At the r²SCAN level, an fcc Cu bicrystal boundary of asymmetric tilt type, 45.0° about [110], plane pair (-2 2 7)/(-5 5 3) (remark: a lower structure may exist; may depend on the cell's size) shows a maximum interstitial hole radius, hole centre to nearest atom centre of 2.06 Å. According to optB88-vdW//r2SCAN+rVV10, the reaction MeSO3H → CH3SO2* + HO* (MeSO3H = methanesulfonic acid) on clean (100) surface of TiN (1.16 nm² cell) (remark: not checked against measurements) has an energy of the adsorbed products relative to the separated reactants of -4.04 eV.